Simulation summary

- tetragonal CsO2 (001), 14.3 Å film: GGA-PBEsol density of states within about 0.2 eV of the Fermi level 2.248 states/eV per atom
- Ti2MoGa2 (101) (P4/mbm), 12.1 Å film: HSE06 density of states within about 0.2 eV of the Fermi level 0.437 states/eV per atom
- ZrW4Mo5 (110) (P4/mmm), 6.7 Å film: GGA-PBEsol (remark: doubtful) density of states within about 0.2 eV of the Fermi level 1.020 states/eV per atom
- Cr2RhN (11-20) (R3m), 4.0 Å film: HSE06 density of states within about 0.2 eV of the Fermi level 0.450 states/eV per atom